compound  space group  system  method  WF [eV]
La3Lu3MoSb2  P-62m  (10-10) slab  DFT-r2SCAN  2.81
ZrTiTc  P3m1  (11-20) slab  DFT-PBEsol  4.12
Lu2PtGe6  C2/m  (001) slab  DFT-r2SCAN  4.77
CsCl-type FeSi  -  (110) slab, no spin  DFT-r2SCAN  4.97